Computed values

transition-state theory on rev-vdW-DF2//r2SCAN+rVV10 predicts that the reaction HfCpCl3 → Hf(C5H5)Cl2* + Cl* (HfCpCl3 = trichloro(cyclopentadienyl)hafnium) at a full inhibitor layer of acetylacetone (enol) (bound by Hacac → C5H7O2* + ½ H2; 2.5 per nm²) on Ru(0001) (clean surface) (1.57 nm² cell, gas at 10 Pa) (remark: not checked against measurements; from a constrained structure, not a true saddle; the inhibitors move aside, over an unknown barrier; the top may be a constrained point on the way into the layer; with estimated vibrations) has a log10 of the rate constant of the reaction from the adsorbed state in s⁻¹ (250 °C) of 0.7. transition-state theory on r2SCAN+rVV10 predicts that the reaction Mo(CO)6 → Mo(CO)5* + CO* at a full inhibitor layer of octylphosphonic acid (bound by OctPO3H2 → PC8H18O3* + ½ H2; 5.0 per nm²) on clean TiN(100) (1.78 nm² cell, gas at 10 Pa) (remark: not checked against measurements; a surface atom is drawn up, over an unknown barrier; from a constrained structure, not a true saddle; the final products' energy is unknown; with estimated vibrations) has a log10 of the net rate per site in s⁻¹, ignoring competing reactions (150 °C) of -61.7, a log10 of the net rate per site in s⁻¹, ignoring competing reactions (250 °C) of -50.3 and a log10 of the net rate per site in s⁻¹, ignoring competing reactions (350 °C) of -42.5. r2SCAN+rVV10 predicts that TiI4 adsorbed on a full inhibitor layer of butanethiol (bound by BuSH → C4H9S* + ½ H2; 6.1 per nm²), less one molecule per cell, on Cu(111) (clean surface) (1.48 nm² cell) has a shortest distance from the molecule's I to an inhibitor's H of 3.12 Å, a height of the precursor's Ti above the undisturbed layer's top heavy atom of 2.0 Å and a net Bader charge of the adsorbed molecule of -0.32 e. ωB97M-V//r2SCAN+rVV10 predicts that the reaction Ru(C6H6)(chd·H)* + H2 → RuH(C6H6)* + chd·H2 on Si(100)-(2×1), with one H on each dimer atom, carrying the product of Si-H* + Ru(C6H6)(chd) → Si-Ru(C6H6)(chd·H)* (1.18 nm² cell) (remark: not checked against measurements; the gaseous product is hardly bound there) has a reaction energy (from the separated reactants to the adsorbed products) of 0.56 eV. transition-state theory on r2SCAN+rVV10 predicts that the reaction C8H17S* + H2O → OctSH + OH* at a full inhibitor layer of 1-octanethiol (bound by OctSH → C8H17S* + ½ H2; 6.1 per nm²) on bare W(110) (1.48 nm² cell, gas at 10 Pa) (remark: this method missed its lab check on layers' densities and losses; a higher saddle may lie on the way) has a log10 of the reverse rate constant in s⁻¹ (250 °C) of 11.4 and a log10 of the reaction probability per collision (250 °C) of -16.9. transition-state theory on optB88-vdW//r2SCAN+rVV10 gives the reaction Hf(NEtMe)4 → HfC12H32N4(H)* (in which the surface's O-H bond parts, with what it took from the surface in brackets; Hf(NEtMe)4 = tetrakis(ethylmethylamido)hafnium) at a full inhibitor layer of aniline (bound by aniline + OH* → C6H6N* + H2O; 4.2 per nm²) on amorphous HfO2 with 6.7 OH per nm² (1.19 nm² cell, gas at 10 Pa) (remark: not checked against measurements; a product has no bond to the surface, and might desorb; a surface atom is drawn up, over an unknown barrier; an unconfirmed saddle; crowded by its periodic images; one patch of a glass that a learned potential made; the product can fall back, so it assumes a further step that takes 1 s; with estimated vibrations) a log10 of the net rate per site in s⁻¹, ignoring competing reactions (150 °C) of -25.3, a log10 of the net rate per site in s⁻¹, ignoring competing reactions (250 °C) of -24.0 and a log10 of the net rate per site in s⁻¹, ignoring competing reactions (350 °C) of -23.1. transition-state theory on rev-vdW-DF2//r2SCAN+rVV10 gives bis(acetylacetonato)dicarbonylruthenium adsorbed on Co(0001) (clean surface) (1.47 nm² cell, gas at 10 Pa) (remark: this method missed its lab check on desorption; crowded by its periodic images; the adsorbed molecule has a nearly broken bond) a log10 of the equilibrium fractional coverage by the intact molecule, ignoring reactions (250 °C) of -0.1. transition-state theory on ωB97M-V//r2SCAN+rVV10 gives the reaction N-H* + RuCp2 → N-Ru(C5H5)* + CpH (RuCp2 = bis(cyclopentadienyl)ruthenium) on α-cristobalite SiO2(101) with 4.9 NH2 per nm² (1.63 nm² cell, gas at 10 Pa) (remark: r2SCAN+rVV10 missed its lab check on sticking probabilities; a higher saddle may lie on the way; the slab has a lower form; the surface is metastable, as it has a lower form) a log10 of the net rate per site in s⁻¹, ignoring competing reactions (150 °C) of -25.1, a log10 of the net rate per site in s⁻¹, ignoring competing reactions (250 °C) of -20.4, a log10 of the net rate per site in s⁻¹, ignoring competing reactions (350 °C) of -17.1 and a log10 of the net rate per site in s⁻¹, ignoring competing reactions (450 °C) of -14.8. transition-state theory on r2SCAN+rVV10 gives the reaction Ru(tmm)(CO)3 → C7H5O3Ru* + H* (by C-H scission; Ru(tmm)(CO)3 = tricarbonyl(trimethylenemethane)ruthenium) at a full inhibitor layer of aniline (bound by aniline → aniline*; 1.3 per nm²) on bare Ir(111) (1.59 nm² cell, gas at 10 Pa) (remark: not checked against measurements; other bonds change too; with estimated vibrations) a log10 of the net rate per site in s⁻¹, ignoring competing reactions (150 °C) of 4.2, a log10 of the net rate per site in s⁻¹, ignoring competing reactions (250 °C) of 4.2 and a log10 of the net rate per site in s⁻¹, ignoring competing reactions (350 °C) of 4.1. r2SCAN+rVV10 gives the reaction MoO2Cl2 → MoOCl2* + O* at a full inhibitor layer of (dimethylamino)dimethyl(octyl)silane (bound by SiMe2(nOct)(NMe2) → SiC12H28N* + ½ H2; 2.6 per nm²) on Mo(110) (clean surface) (1.54 nm² cell) (remark: not checked against measurements; the top may be a constrained point on the way into the layer) a transition-state energy (relative to the separated reactants) of -0.64 eV and a shift of the transition-state energy by the inhibitor (inhibited less uninhibited surface, each at its best site) of 4.52 eV. transition-state theory on r2SCAN+rVV10 gives the reaction C10H23Si* + H2 → C10H24Si + H* at a full inhibitor layer of (dimethylamino)dimethyl(octyl)silane (bound by SiMe2(nOct)(NMe2) + H* → SiC10H23* + C2H7N; 2.7 per nm²) on amorphous Al2O3 with 7.2 OH per nm² (1.11 nm² cell, gas at 10 Pa) (remark: this method missed its lab check on layers' densities and losses; a lower path may exist; crowded by its periodic images; includes a surface proton's move; one patch of a glass that a learned potential made; other bonds change too; the slab has a lower form; with estimated vibrations) a log10 of the prefactor of the reaction from the adsorbed state in s⁻¹ (250 °C) of 11.4 and a log10 of the rate constant of the reaction from the adsorbed state in s⁻¹ (250 °C) of -11.4. rev-vdW-DF2//r2SCAN+rVV10 predicts that HfCl4 adsorbed on a full inhibitor layer of butanethiol (bound by BuSH → C4H9S* + ½ H2; 6.5 per nm²), less one molecule per cell, on bare NiAl(110) (0.92 nm² cell) (remark: not checked against measurements; the reference layer relaxed to a lower form) has a molecular adsorption energy (negative if bound) of -0.35 eV.